Calculated properties

[r²SCAN+rVV10 on rescaled r²SCAN geometries] NiSi in Pnma, interstitial I, I takes a site of Si and pushes that atom out, under 1 bar each of HI and H2, if no compound forms (remark: not checked against measurements; the lowest interstitial has a host atom off its site, which may take a high barrier to reach; the small cell strains the interstitial, raising its energy): common logarithm of the equilibrium I-to-host atom ratio in solid solution at 100 °C = -97.6, common logarithm of the equilibrium I-to-host atom ratio in solid solution at 400 °C = -56.5, common logarithm of the equilibrium I-to-host atom ratio in solid solution at 800 °C = -37.4